| Formula | Symmetry | System | Method | Remark | Result |
|---|---|---|---|---|---|
| ZrO2 (polar orthorhombic, No. 29) doped with Ca and W on 6.25% and 6.25% of the cation sites respectively | - | zero stress, single Zr28Ca2W2O64 SQS, homogeneous polarization switching via Pbcm, O ions crossing the cation planes | DFT-LDA | the same calculation in r2SCAN+rVV10 missed its lab check; real films switch at far lower fields | intrinsic coercive field from the maximum slope of the switching path, forward 14.8 MV/cm; backward-switching intrinsic E_c, from the steepest gradient of the energy–polarization path 15.3 MV/cm |
| layered hexagonal phase of Al0.67Sc0.33N containing zinc at 8.33% and silicon at 8.33% of the cation sites, constrained to stay flat | - | stress-free, Al24Sc16Si4Zn4N48 SQS supercell, one configuration | HSE06 on r2SCAN+rVV10 geometries | this method missed its lab check | theoretical electronic band gap (counting any defect levels) 2.63 eV |
| gamma-InSe | R3m | substitutional Te impurity at the Se site, 3a site, CN = 3 (In), d_avg = 2.65 Å | r2SCAN+rVV10 | - | Q_Bader(Te), q = 0 -0.51 e |
| CoCp(CO)2 adsorbed on amorphous HfO2 with 6.7 F per nm² | - | undissociated, 0.84 molecules/nm² | rev-vdW-DF2//r2SCAN+rVV10 | not checked against measurements; one small patch, and a learned potential made the glass; the surface is metastable, as it has a lower form | electronic adsorption energy ΔE_ads, exothermic negative -1.00 eV |